formula & space group & system & functional & remark & result & experiment \\
\hline
Cd2 Se1 Te1 & Pmmn & - & PET-OMAD-S (machine-learned potential) & - & formation energy per atom -0.35 eV/atom & - \\
Cs2NbOF5 & I4mm & - & r2SCAN meta-GGA & - & lowest zone-center optical phonon frequency (negative if imaginary) 31.68 cm⁻¹; ⟨ε∞⟩ 2.177; directionally averaged long-wavelength refractive index 1.475; optical anisotropy Δn (ne − no) 0.037 & - \\
Cu2 Si1 & P4/nmm & - & DFT (PBEsol) & - & DOS within ~0.2 eV of EF 0.319 states/eV per atom; unscreened plasma energy averaged over polarisation directions 8.540 eV; free-carrier plasma energy in the ab plane 9.070 eV; c-axis Drude plasma frequency 7.367 eV; direction-averaged ρλ 6.919 10⁻¹⁶ Ω m²; bulk resistivity × MFP, basal plane 6.219 10⁻¹⁶ Ω m² & - \\
O4 Ti3 & I4/mmm & - & HSE06 hybrid DFT & - & calculated energy gap 0.00 eV & - \\
C & Fd-3m & +2.25% shear strain between [001] and [110] & GFN1-xTB (tight binding) & without LO-TO splitting & ω_max(Γ) 1342 cm⁻¹ & unstrained C (diamond, Fd-3m): highest zone-centre phonon 1332 cm⁻¹ (single crystal, T2g, Raman) \\
Ag1 I1 O2 Sr2 & R-3m & - & EV93 & doubtful & hole effective mass mh* harmonically averaged over directions 5.928 m0 & - \\
Ag2As & P4/nmm & - & r2SCAN meta-GGA & - & cell volume per atom 18.7 Å^3/atom & - \\
Ag2 As2 Ba1 Ca1 & P-3m1 & - & PET-MAD-S 1.6 (machine-learned potential) & - & lowest zone-center optical phonon frequency (negative if imaginary) 58.38 cm⁻¹ & - \\
Al1 Ti4 & I4/m & in the Zr4Al lattice & r2SCAN meta-GGA & - & DOS within ~0.2 eV of EF 1.128 states/eV per atom; spin polarization around the Fermi energy 5.48 %; highest spin moment of any atom 0.485 μB; unscreened plasma energy averaged over polarisation directions 2.531 eV; free-carrier plasma energy in the ab plane 2.417 eV; c-axis Drude plasma frequency 2.745 eV & - \\
Cr1 Fe3 V4 & C2 & - & DFT-LDA & doubtful: it includes the strain energy of another functional's geometry & alloy formation enthalpy from the Imma parent compounds VCr and VFe -90.44 meV per atom & - \\
Sr2Ag2AsPO8 & Amm2 & - & SOGGA11 & doubtful: it includes the strain energy of another functional's geometry & formation energy per atom -1.58 eV/atom & - \\
B2 Ir1 Ni1 Sr1 & I-4m2 & - & r2SCAN meta-GGA & - & lowest zone-center optical phonon frequency (negative if imaginary) 105.6 cm⁻¹ & - \\